Simulation summary

Within DFT (r2SCAN), orthorhombic Au7 Pd5 Sr1 (Imm2) is found to have a volume-normalized absorption cross section of a small nanosphere in water (400–700 nm) of 21 μm²/μm³ and a volume-normalized absorption cross section of a small nanosphere in water (700–1350 nm) of 6.0 μm²/μm³.
Within DFT (r2SCAN), orthorhombic Ag1 Au1 Pd2 (Imma) is found to have a volume-normalized absorption cross section of a small nanosphere in water (400–700 nm) of 20 μm²/μm³ and a volume-normalized absorption cross section of a small nanosphere in water (700–1350 nm) of 5.2 μm²/μm³.
Pd9Au2Bi (P4/mmm) was studied in DFT (r2SCAN), where its volume-normalized absorption cross section of a small nanosphere in water (400–700 nm) equals 17 μm²/μm³ and its volume-normalized absorption cross section of a small nanosphere in water (700–1350 nm) equals 3.6 μm²/μm³.
Within DFT (r2SCAN), Sr2Cu4AuSb3 (P-4m2) is found to have a volume-normalized absorption cross section of a small nanosphere in water (400–700 nm) of 17 μm²/μm³ and a volume-normalized absorption cross section of a small nanosphere in water (700–1350 nm) of 8.0 μm²/μm³.
quaternary Heusler MnCoNiAl was studied in DFT (r2SCAN), where its volume-normalized absorption cross section of a small nanosphere in water (400–700 nm) equals 14 μm²/μm³ and its volume-normalized absorption cross section of a small nanosphere in water (700–1350 nm) equals 9.0 μm²/μm³.
Ba2Ag5In5 (Amm2) was studied in DFT (r2SCAN), where its volume-normalized absorption cross section of a small nanosphere in water (400–700 nm) equals 16 μm²/μm³ and its volume-normalized absorption cross section of a small nanosphere in water (700–1350 nm) equals 4.9 μm²/μm³.
Within DFT (r2SCAN), monoclinic Cu2 Ga1 Ni2 (C2/m) is found to have a volume-normalized absorption cross section of a small nanosphere in water (400–700 nm) of 21 μm²/μm³ and a volume-normalized absorption cross section of a small nanosphere in water (700–1350 nm) of 5.5 μm²/μm³.
Within DFT (r2SCAN), cubic In1 Pd1 Ru1 Sc1 (F-43m) is found to have a volume-normalized absorption cross section of a small nanosphere in water (400–700 nm) of 15 μm²/μm³ and a volume-normalized absorption cross section of a small nanosphere in water (700–1350 nm) of 6.0 μm²/μm³.
Within DFT (r2SCAN), orthorhombic La3 Ni2 Si2 (Immm) is found to have a volume-normalized absorption cross section of a small nanosphere in water (400–700 nm) of 19 μm²/μm³ and a volume-normalized absorption cross section of a small nanosphere in water (700–1350 nm) of 5.9 μm²/μm³.
orthorhombic Ir1 Ni1 V1 W1 (Pmmm) was studied in DFT (r2SCAN), where its volume-normalized absorption cross section of a small nanosphere in water (400–700 nm) equals 8.4 μm²/μm³ and its volume-normalized absorption cross section of a small nanosphere in water (700–1350 nm) equals 3.4 μm²/μm³.
monoclinic tantalum trisulfide (C2/m) was studied in r2SCAN+rVV10, where its volume-normalized absorption cross section of a small nanosphere in water (400–700 nm) equals 4.7 μm²/μm³ and its volume-normalized absorption cross section of a small nanosphere in water (700–1350 nm) equals 4.0 μm²/μm³.
Within DFT (r2SCAN), ScGeSi (Cmcm) is found to have a volume-normalized absorption cross section of a small nanosphere in water (400–700 nm) of 15 μm²/μm³ and a volume-normalized absorption cross section of a small nanosphere in water (700–1350 nm) of 4.9 μm²/μm³.
monoclinic Ir2 La2 Si1 (C2/c) was studied in DFT (r2SCAN), where its volume-normalized absorption cross section of a small nanosphere in water (400–700 nm) equals 12 μm²/μm³ and its volume-normalized absorption cross section of a small nanosphere in water (700–1350 nm) equals 4.9 μm²/μm³.
cubic Ca12 Cu6 In1 (Im-3) was studied in DFT (r2SCAN), where its volume-normalized absorption cross section of a small nanosphere in water (400–700 nm) equals 39 μm²/μm³ and its volume-normalized absorption cross section of a small nanosphere in water (700–1350 nm) equals 7.2 μm²/μm³.
orthorhombic Ir1 Rh1 Ti2 (Cmcm) was studied in DFT (r2SCAN), where its volume-normalized absorption cross section of a small nanosphere in water (400–700 nm) equals 8.6 μm²/μm³ and its volume-normalized absorption cross section of a small nanosphere in water (700–1350 nm) equals 3.4 μm²/μm³.
Within DFT (r2SCAN), orthorhombic Cu5 Pd5 Y2 (Pmmm) is found to have a volume-normalized absorption cross section of a small nanosphere in water (400–700 nm) of 19 μm²/μm³ and a volume-normalized absorption cross section of a small nanosphere in water (700–1350 nm) of 5.2 μm²/μm³.